| formula | symmetry | system | functional | remark | result |
|---|---|---|---|---|---|
| MnFeAl | P4/nmm, no. 129 | - | PBEsol+DMFT | - | largest long-lived d-shell local moment in the paramagnetic state 1.017 μB; largest instantaneous d-shell magnetic moment 2.034 μB; m*/m_band 2.110 |
| K₂MnI₅(100) surface | I4mm, no. 107 | 8.3 Å thick layer | PBEsol+DMFT | - | largest long-lived d-shell local moment in the paramagnetic state 4.377 μB; largest instantaneous d-shell magnetic moment 4.452 μB |
| MnCo₂Sn | Fm3̄m, no. 225 | Zn_Co, 1 of 16 replaced | PBEsol+DMFT | - | largest long-lived d-shell local moment in the paramagnetic state 3.571 μB; largest instantaneous d-shell magnetic moment 3.717 μB |
| Ta7Nb | I4/mmm | Zr substituting for Ta (site 1 of 3), 14.3% Zr | PBEsol+DMFT | - | largest long-lived d-shell local moment in the paramagnetic state 0.142 μB; largest instantaneous d-shell magnetic moment 1.745 μB |
| VNi₇ | Fm3̄m, no. 225 | W_V, 1 of 4 replaced | PBEsol+DMFT | - | largest long-lived d-shell local moment in the paramagnetic state 0.367 μB; largest instantaneous d-shell magnetic moment 1.942 μB |
| Pt5NiAs | Pmmm | Zn substituting for As, 1 in 4 | PBEsol+DMFT | - | largest long-lived d-shell local moment in the paramagnetic state 0.516 μB; largest instantaneous d-shell magnetic moment 1.064 μB |
| PbMn₂O₆(112̄0) surface | P3̄1m, no. 162 | 4.9 Å thick layer | PBEsol+DMFT | not the ground state | largest long-lived d-shell local moment in the paramagnetic state 1.904 μB; largest instantaneous d-shell magnetic moment 2.384 μB |
| Mn₂Pt₉Sn | P4/mmm, no. 123 | V_Pt (q = 0) (site 2 of 4), cell size N_atoms = 24 | PBEsol+DMFT | - | largest long-lived d-shell local moment in the paramagnetic state 4.025 μB; largest instantaneous d-shell magnetic moment 4.119 μB |
| Mn₂Al | I4/mmm, no. 139 | Re_Mn, 1 of 18 replaced | PBEsol+DMFT | - | largest long-lived d-shell local moment in the paramagnetic state 0.409 μB; largest instantaneous d-shell magnetic moment 2.033 μB |
| VCdI4 | C2/m | - | PBEsol+DMFT | - | largest long-lived d-shell local moment in the paramagnetic state 3.028 μB; largest instantaneous d-shell magnetic moment 3.122 μB |
| NiPtO4 | P2/m | - | PBEsol+DMFT | - | largest long-lived d-shell local moment in the paramagnetic state 0.095 μB; largest instantaneous d-shell magnetic moment 1.220 μB |
| Ti₅C₄O | R3̄m, no. 166 | - | PBEsol+DMFT | - | largest long-lived d-shell local moment in the paramagnetic state 0.064 μB; largest instantaneous d-shell magnetic moment 1.505 μB |
| CuSbS2 | P-1 | Co substituting for Cu (2-fold site), 1 in 8 | PBEsol+DMFT | - | largest long-lived d-shell local moment in the paramagnetic state 0.139 μB; largest instantaneous d-shell magnetic moment 1.281 μB |
| Mg₁₃Mn | C2/m, no. 12 | - | PBEsol+DMFT | not the ground state | largest long-lived d-shell local moment in the paramagnetic state 3.019 μB; largest instantaneous d-shell magnetic moment 3.210 μB |
| Ti₆CoS₂(101̄0) surface | P6̄2m, no. 189 | 5.8 Å thick layer | PBEsol+DMFT | - | largest long-lived d-shell local moment in the paramagnetic state 0.394 μB; largest instantaneous d-shell magnetic moment 1.704 μB; m*/m_band 1.327 |
| cubic Laves phase TaCo₂ | - | Ti_Co, with 25% titanium | PBEsol+DMFT | - | largest long-lived d-shell local moment in the paramagnetic state 0.159 μB; largest instantaneous d-shell magnetic moment 1.615 μB |
| PdF₃ (palladium(II) hexafluoropalladate(IV)) | P321, no. 150 | - | PBEsol+DMFT | - | largest long-lived d-shell local moment in the paramagnetic state 1.088 μB; largest instantaneous d-shell magnetic moment 1.511 μB |
| Fe3Pt2Ni | C2/m | - | PBEsol+DMFT | - | largest long-lived d-shell local moment in the paramagnetic state 2.460 μB; largest instantaneous d-shell magnetic moment 2.729 μB |
| Rb₂PdBr₃I | Amm2, no. 38 | - | PBEsol+DMFT | - | largest long-lived d-shell local moment in the paramagnetic state 0.014 μB; largest instantaneous d-shell magnetic moment 0.785 μB |
| Ag₂Cu₂O₃ | Fddd, no. 70 | - | PBEsol+DMFT | - | largest long-lived d-shell local moment in the paramagnetic state 0.819 μB; largest instantaneous d-shell magnetic moment 0.935 μB |
| Mg₂SiO₄ (dimagnesium silicate) | Cmc2₁, no. 36 | Cu_Si, 1 of 6 replaced | PBEsol+DMFT | - | largest long-lived d-shell local moment in the paramagnetic state 0.483 μB; largest instantaneous d-shell magnetic moment 1.009 μB |
| PtV₂Se₆ | C2/m, no. 12 | neutral native vanadium interstitial, cell size N_atoms = 27 | PBEsol+DMFT | - | largest long-lived d-shell local moment in the paramagnetic state 2.203 μB; largest instantaneous d-shell magnetic moment 2.589 μB |
| HfNb₃C₄ | Cmmm, no. 65 | Ta_Nb (site 1 of 2), 1 of 12 replaced | PBEsol+DMFT | - | largest long-lived d-shell local moment in the paramagnetic state 0.088 μB; largest instantaneous d-shell magnetic moment 1.653 μB |
| Ti₃Ir₄In | P4/mmm, no. 123 | - | PBEsol+DMFT | - | largest long-lived d-shell local moment in the paramagnetic state 0.103 μB; largest instantaneous d-shell magnetic moment 1.551 μB |